Calculated properties

1. orthorhombic barium metaplumbate [Imma]: LDA (remark: doubtful: the gap is so narrow that the bands may be inverted) directional harmonic mean hole mass ⟨1/mh*⟩⁻¹ 0.709 mₑ
2. trigonal SnZrCl₆ [P3̄1m]: rev-vdW-DF2 directional harmonic mean hole mass ⟨1/mh*⟩⁻¹ 0.751 mₑ
3. monoclinic Ga₂In₄P₃As₃ [Cm], -0.5% biaxial strain in the (001) plane: optB86b-vdW (remark: doubtful: the gap is so narrow that the bands may be inverted) directional harmonic mean hole mass ⟨1/mh*⟩⁻¹ 0.059 mₑ
4. CrO3 [Ama2], +3% uniaxial strain along [100]: LDA (remark: doubtful) directional harmonic mean hole mass ⟨1/mh*⟩⁻¹ 2.053 mₑ
5. rhombohedral scandium aluminate [R32], R32 order with 88% unlike pairs: GGA-PBE directional harmonic mean hole mass ⟨1/mh*⟩⁻¹ 1.268 mₑ
6. cubic MnCsH₃ [Pm3̄m]: GGA-PBEsol (remark: doubtful) directional harmonic mean hole mass ⟨1/mh*⟩⁻¹ 1.625 mₑ
7. monoclinic TiLi₄CO₆ [C2]: GGA-PBEsol directional harmonic mean hole mass ⟨1/mh*⟩⁻¹ 1.963 mₑ
8. SnO [Pmn21], -2% biaxial strain in the (010) plane: LAK directional harmonic mean hole mass ⟨1/mh*⟩⁻¹ 0.897 mₑ
9. 6H-silicon carbide [P6₃mc]: GGA-PBE directional harmonic mean hole mass ⟨1/mh*⟩⁻¹ 0.635 mₑ; vs measured: hole mass 1 m_e (6H, p-type, Hall measurements)
10. BaPbZr2O6 [Amm2], at 3 GPa: GGA-PBE directional harmonic mean hole mass ⟨1/mh*⟩⁻¹ 1.635 mₑ
11. InGaPAs [I212121], -1.5% uniaxial strain along [010], other dimensions held: GGA-PBEsol directional harmonic mean hole mass ⟨1/mh*⟩⁻¹ 0.082 mₑ, ΔE vs. the undeformed cell 1.813 meV/atom, uniaxial stress σ (positive in tension) -1.525 GPa
12. orthorhombic Zn₃SeTe₂ [C222]: GGA-PBEsol directional harmonic mean hole mass ⟨1/mh*⟩⁻¹ 0.190 mₑ, total energy with respect to the I4̄m2-ordered phase -0.493 meV/atom
13. orthorhombic silver bismuth tetraiodide [Imma]: vdW-DF (remark: doubtful) directional harmonic mean hole mass ⟨1/mh*⟩⁻¹ 1.327 mₑ
14. zinc selenide, +3.6% biaxial strain in the (001) plane, other dimensions held: WC directional harmonic mean hole mass ⟨1/mh*⟩⁻¹ 0.201 mₑ, ΔE vs. the undeformed cell 22.91 meV/atom, average in-plane stress (σxx + σyy)/2 (tensile > 0) 4.225 GPa; vs measured: unstrained ZnSe (zincblende, F-43m): hole mass 0.6 m_e
15. orthorhombic manganese telluride [Cmc2₁], +1.5% uniaxial strain along [010], other dimensions held: GGA-PBEsol (remark: doubtful) directional harmonic mean hole mass ⟨1/mh*⟩⁻¹ 1.433 mₑ; vs measured: MnTe (hexagonal, P63/mmc): hole mass 0.47 m_e (5e+19 carriers per cm³, 77 to 240 K, p-type, from thermopower)
16. AlSc3O6 [R3], -1.5% uniaxial strain along [0001]: GGA-PBE directional harmonic mean hole mass ⟨1/mh*⟩⁻¹ 1.247 mₑ, ΔE vs. the undeformed cell 1.758 meV/atom, uniaxial stress σ (positive in tension) -3.221 GPa